Calculated properties

| Crystal | System | Functional | Remark | Kinetic energy of the slab (at 1.2 fs) [eV] | Kinetic energy of the slab (at 7.1 fs) [eV] | Kinetic energy of the slab (at 13 fs) [eV] | Kinetic energy of the slab (at 18.9 fs) [eV] | Kinetic energy of the slab (at 24.9 fs) [eV] | Kinetic energy of the slab (at 31 fs) [eV] |
|---|---|---|---|---|---|---|---|---|---|
| F-passivated 2×1 Si(100) surface with each dimer atom capped by a single F | one impact of a neutral 25 eV Ar atom, incident along the normal, aimed at a point 0.1 Å from the middle of the widest gap between the top atoms, on a line that passes 1.89 Å from Si 1.2 Å below the top and 0.15 Å from Si 2.5 Å below the top, slab at 0 K, depths below the host's highest atom, negative above it | r²SCAN molecular dynamics | one trajectory, not a mean | 0.00 | 0.00 | 0.00 | 0.01 | 0.02 | 0.06 |